1. GaIn5Se6 (space group Cm): HSE06+D3(BJ) E_f -0.6 eV/atom
2. cubic double perovskite AlO6Sr2Ta, (110)-plane biaxial strain: +3%: PET-OMat-S+D3(BJ) (machine-learned potential) strain energy E_s 22.84 meV per atom, average in-plane normal stress (+ tensile, − compressive) 9.727 GPa
3. Au2BaS3SeSi (space group P1): PBEsol (remark: doubtful) one-third of the trace of the high-frequency dielectric tensor 7.253, directionally averaged long-wavelength refractive index 2.693
4. Ba2Cd3Ge (space group R-3m): r2SCAN (remark: without LO-TO splitting) ω_max(Γ) 137 cm⁻¹
5. half-Heusler BiNiY, under 2 GPa pressure: r2SCAN electron effective mass 0.70 m_0
6. SrO2 (space group Immm), on the lattice of CaO2: MGGAC calculated min. direct gap 3.176 eV
7. FeGe2 (space group I4/mcm), -0.8% uniaxial strain along [001]: r2SCAN (remark: without LO-TO splitting) ω_max(Γ) 321 cm⁻¹
8. ordered Hf0.25Zr0.75O2 (space group P1): r2SCAN electron effective mass 1.54 m_0